DFT results

[PW91] AgAl4Ga2Hf4Zn (space group P-1) (remark: doubtful: it includes the strain energy of another functional's geometry): formation energy referenced to the C2/m phases of Hf4AgZnAl6 and Hf4AgZnGa6 = -11.05 meV/atom